{"compound": "elementary step Ru(acac)2(CO)₂* → Ru(CH₃C(O)CHC(CH₂)O)(acac)(CO)₂* + H* on Ru(0001) with 23.9 B nm⁻² preadsorbed", "system": "1.59 nm² cell, acac: acetylacetonate", "method": "r²SCAN+rVV10//rev-vdW-DF2", "remark": "the same calculation in rev-vdW-DF2 missed its lab check on clean surfaces' barriers; the surface itself rearranges; the search may have missed a lower arrangement of the layer", "ETS − EIS, with the adsorbed reactant as initial state [eV]": 1.39, "ETS relative to the gas-phase reactant [eV]": -0.70, "difference in gas-referenced transition-state energy between the covered and clean surfaces (covered − clean) [eV]": 2.95}
{"compound": "the reaction H2O* → OH* + H* on Ir(111) precovered with 7.8 Cl per nm²", "system": "1.03 nm² cell", "method": "rev-vdW-DF2", "remark": "this method missed its lab check on clean surfaces' barriers; the layer rearranges into a higher form than its reference, and a lower one may exist; the search may have missed a lower arrangement of the layer", "ETS − EIS, with the adsorbed reactant as initial state [eV]": 1.52, "ETS − E(separately adsorbed products) [eV]": 0.37, "ETS relative to the gas-phase reactant [eV]": 0.69, "difference in gas-referenced transition-state energy between the covered and clean surfaces (covered − clean) [eV]": 0.43}